Calculated properties

BiSeBr, neutral bismuth on the bromine site in a sheet, supercell of 36 atoms by sX-LDA (remark: doubtful) => IP 6.11 eV
LiHTe (Pmc21, #26), (110) facet, 11.2 Å thick film by HSE => IP 5.53 eV
pyrite-type GeN2 (Pa-3, #205), (001) facet, 4.7 Å thick film by rev-vdW-DF2 => IP 5.44 eV
Cd2HgZn2Se5 (R3m, #160), (11-20) facet, 8.3 Å thick film by HSE => IP 6.20 eV
IrF3 (R-3c, #167), (11-20) facet, 12.4 Å thick film by r²SCAN+SOC => IP 6.60 eV
Na2UO3 (C2/m), (010) surface, 10.2 Å film by r²SCAN => IP 2.16 eV
Ag2SnSSe2 (Cmc21, #36), (010) facet, 3.6 Å thick film by rMS-RPBEl => IP 5.12 eV
Li2ZrO3 (Cmmm, #65), (100) facet, 6.3 Å thick film by HSE => IP 5.35 eV
Cs2CaClI3 (Immm, #71), (010) facet, 9.1 Å thick film by HSE => IP 5.97 eV
InPS2Se2 (C2, #5), (100) facet, 8.8 Å thick film by HSE12s => IP 6.60 eV
RaGa2Br6 (R3, #146), isolated sheet, 4-layer by r²SCAN+D3(BJ) (remark: doubtful) => IP 7.02 eV
BaSrTe2 (R3m, #160), (11-20) facet, 7.0 Å thick film by r²SCAN+D4 => IP 4.16 eV